DFT results

θ-Al2O3 in C2/m | DFT (PBEsol) | enthalpy of formation: -3.06 eV atom⁻¹; vs experimental value: Al2O3 (α, R-3c): formation enthalpy = -1675.7 kJ/mol
monoclinic Ir-Rh-Al compound IrRh₂Al₃ in C2/m, no. 12 | DFT (PBE) (remark: doubtful: it includes the strain energy of another functional's geometry) | enthalpy of formation: -1.03 eV atom⁻¹
cubic Cs₄SnPb₃F₁₂ (cesium tin lead fluoride) in Im-3m, no. 229 | SevenNet-0 (machine-learned potential) | enthalpy of formation: -2.50 eV atom⁻¹
monoclinic ScInAl₄N₆ (scandium indium aluminum nitride) in Cm, no. 8 | PET-OMAD-S+D3(BJ) (machine-learned potential) | enthalpy of formation: -1.31 eV atom⁻¹